Computed values

formula  symmetry  system  method  remark  result
Nb5WMo4  P4/mmm  -  rev-vdW-DF2  doubtful  density of states N(E) averaged over approximately E_F ± 0.2 eV 0.650 states/eV per atom
Nb2W2S7Te  P1  neutral Nb vacancy (4-fold site), 24-atom cell, from the pure elements  r2SCAN+D3(BJ)  -  E_form 4.7 eV
TaWMo2C4  P3m1, #156  carbon-site phosphorus (P_{C}) (next to 3 Ta and 3 W), substitution level 1/16  DFT-r2SCAN  -  density of states N(E) averaged over approximately E_F ± 0.4 eV 0.308 states/eV per atom
D022 TaAl3  -  aluminum-site gold (Au_{Al}) (site 1 of 2), substitution level 1/27  DFT-r2SCAN  -  density of states N(E) averaged over approximately E_F ± 0.4 eV 0.230 states/eV per atom
IrNi2CuAl4  Pmm2, #25  -  DFT-r2SCAN  -  unit-cell parameter a 2.926 Å; b lattice parameter 5.804 Å; unit-cell parameter c 11.75 Å
Ru2PtAl3  P4/mmm, #123  (101) surface, 11.4 Å thin film  PET-OMat-S (machine-learned potential)  -  γ_surf 2.3 J m-2
Ti2FePt  P4/mmm  (110) surface, 10.1 Å film  rev-vdW-DF2  -  work function φ 4.5 eV
Ba2ZnSi2O7  C2/c, #15  -  AM05  doubtful: it includes the strain energy of another functional's geometry  ΔE_f -2.8 eV atom⁻¹